First-principles data

ωB97X-D3(BJ) gives the reactant complex of the gas-phase protolysis Ga(CH3O)(CH3)2 + CH3OH → Ga(CH3O)2(CH3) + CH4 (singlet) a S − S(separated reactants) at 298 K and 1 bar of -157.4 J/(mol K) and a Σq_Hirshfeld (atoms of reactant 1) of -0.16 e.